AsCa3O8P (R3m); DFT (PBE); average electron effective mass 0.51 mₑ
Al4As5Ga (R3m); DFT (PBEsol); average electron effective mass 0.09 mₑ
Li8OS3 (Pm-3m); DFT (PBE); average electron effective mass 0.47 mₑ
Ga3InP4 (P3m1); WC; average electron effective mass 0.15 mₑ
lithium niobate (C2/m), +0.5% biaxial strain in the (001) plane; DFT (PBEsol) (remark: doubtful); average electron effective mass 4.39 mₑ
SrC2N2S2 (C2/c), -3% biaxial strain in the (001) plane, other dimensions held; DFT (PBEsol); average electron effective mass 1.30 mₑ
BInN2 (R3m), at 2.5 GPa; DFT (PBEsol); average electron effective mass 0.18 mₑ
hafnium oxide (P42/nmc); DFT (PBE); average electron effective mass 0.82 mₑ
C4Si3Ti (P3m1); DFT (PBEsol) (remark: doubtful); average electron effective mass 1.14 mₑ
Ba2O6ScTa (Pmm2); LAK; average electron effective mass 0.52 mₑ
lead metasilicate (Pm-3m); WC; average electron effective mass 0.29 mₑ
Ge5P8Si (Cc); DFT (PBE) (remark: doubtful: the gap is so narrow that the bands may be inverted); average electron effective mass 0.32 mₑ
CsPbI2Br perovskite (P4/mmm); DFT (PBEsol); average electron effective mass 0.15 mₑ
GeS2Se2Sn (P3m1); r²SCAN+D3(BJ); average electron effective mass 0.37 mₑ
As2LiNaSe4 (Cm), -2% uniaxial strain along [010]; DFT (PBEsol); average electron effective mass 0.12 mₑ
InScSe3 (Cm); DFT (PBEsol); average electron effective mass 0.16 mₑ
ZrGeO4 (I-4m2); PBEsol+D3(BJ)-ATM; average electron effective mass 0.60 mₑ
cadmium metasilicate (Pmn21), on the lattice of ZnSiO3; DFT (r2SCAN); average electron effective mass 0.46 mₑ
LuTaO4 (P21); SCAN; average electron effective mass 1.76 mₑ
LaNbO4 (P-4m2); DFT-LDA (remark: doubtful); average electron effective mass 0.62 mₑ
CsRbSnF6 (P3m1), +1% biaxial strain in the (10-10) plane; GLLB-SC; average electron effective mass 0.88 mₑ
alpha-magnesium hydride, at 8 GPa; PBE+D4; average electron effective mass 0.56 mₑ
CsO2Sb (C2/c); DFT (PBEsol); average electron effective mass 0.94 mₑ
CuFeO6Zr2 (R3); LDA+U (remark: doubtful); average electron effective mass 6.15 mₑ
Ba2SrTi3O9 (P-3m1), -3% uniaxial strain along [11-20], other dimensions held; vdW-DF2; average electron effective mass 0.59 mₑ
Al2As2InP (I-4m2), at 2 GPa; DFT (PBE) (remark: doubtful); average electron effective mass 0.13 mₑ
S7SeW4 (Pm), -0.5% uniaxial strain along [010]; PBE+D3(BJ) (remark: doubtful); average electron effective mass 0.59 mₑ
cubic BaTiO3 (Pm-3m), +4.5% uniaxial strain along [001]; DFT (PBE); average electron effective mass 0.60 mₑ; vs measured: BaTiO3 (P4mm): electron mass 6.5 m_e (n-type)
GeSi5N8 (Pm), -4.5% biaxial strain in the (001) plane; GFN1-xTB (tight binding); average electron effective mass 0.74 mₑ
Sb2S3, sheet, +2% uniaxial strain in its plane, at right angles to a shortest lattice vector, other dimensions held; DFT-LDA; average electron effective mass 0.21 mₑ
HfMg4O8Sn (C2/m); r²SCAN+rVV10; average electron effective mass 0.37 mₑ
Ge2N8Si3Sn (C2); DFT (PBEsol); average electron effective mass 0.31 mₑ